crystal  space group  case  experiment  functional  remark  formation energy [eV per atom]
cubic Ni3Sn  No. 225  -  Ni3Sn (MgCd3 type, P63/mmc): formation enthalpy = -24.6 kcal/mol (298 K)  revPBE  -  -0.1
C2SiTi3 MAX phase  -  -  -  LDA  doubtful: it includes the strain energy of another functional's geometry  -0.9
HgHF  F-43m  -  -  PET-MAD-S 1.6 (machine-learned potential)  -  -0.3
orthorhombic HfO4V  No. 18  -  -  r2SCAN  -  -3.2
tetragonal O6Pb2RuZr  No. 87  -  -  PBE  -  -1.7
orthorhombic CoGeRu5Si2  No. 38  -  -  PET-OMat-S (machine-learned potential)  -  -0.2
tetragonal BaCaHfO6Zr  No. 82  -  -  LDA  doubtful: it includes the strain energy of another functional's geometry  -3.7
rhombohedral Mg3O5Zn2  No. 166  -  -  SevenNet-l3i5+D3(BJ) (machine-learned potential)  -  -2.2
cubic GaInSb2  No. 216  -  -  PET-OMAD-S+D3(BJ) (machine-learned potential)  -  0.0
cubic AlLaO3  Pm-3m  -  La2Al2O6 (R-3c): formation enthalpy = -3588 kJ/mol (298 K)  LDA  -  -3.8
monoclinic Na2NbO6Ta  No. 5  -  -  r2SCAN+rVV10  doubtful: it includes the strain energy of another functional's geometry  -2.8
orthorhombic GaInSe2  No. 23  -  -  PBEsol  -  -0.4
MnHgSSe  P3m1  -  -  PBEsol  -  -0.2
TiPdSi4  R-3m  -  -  PBE  -  -0.3
rhombohedral Cd2SeTe  No. 160  -  -  r2SCAN  -  -0.6
tetragonal Be2Cd3S4Te  No. 119  -  -  PET-OMat-S (machine-learned potential)  -  -0.6
trigonal AlB3Ga2P6  No. 156  -  -  PBE  doubtful: it includes the strain energy of another functional's geometry  0.1
triclinic CrMgO6Ti2  No. 1  -  -  PBE+U  -  -3.1
TiHf2Si6  C222  -  -  PBEsol  -  -0.6
cubic Eu5Ni6Pb4Sn14  No. 216  -  -  PBE+U  -  -0.3
MgCdMn2O4  Pm  -  -  PBEsol  -  -1.5
CdTe  P63/mmc  -  CdTe (zincblende, F-43m): formation enthalpy = -22.1 kcal/mol, or -0.479 eV/atom  PBE+D3(BJ)  doubtful: it includes the strain energy of another functional's geometry  -0.2
trigonal As2MgPb  No. 156  -  -  PET-OMAD-S (machine-learned potential)  -  -0.1
rhombohedral AlInMgO4  No. 160  -  -  PBEsol  -  -2.5
trigonal LiOTeY  No. 156  -  -  MACE-MPA-0 (machine-learned potential)  -  -1.9
cubic MoSi  No. 198  -  -  PBEsol  -  -0.4
monoclinic Mn4TaTi  No. 12  -  -  PBE  -  -0.2
monoclinic Al5GaNP5  No. 8  -  -  PBE  -  -0.6
monoclinic Hf2O9Pb3Sn  No. 8  -  -  SCAN  doubtful: it includes the strain energy of another functional's geometry  -2.4
tetragonal Ag3Cl4F2Sc  No. 139  -  -  PBE  -  -1.4
Cs2PtAuO6  Fm-3m  -  -  PW91  -  -0.5
monoclinic HfSi4Ti3  No. 6  Pm order with 30% unlike pairs  -  PBEsol  -  -0.9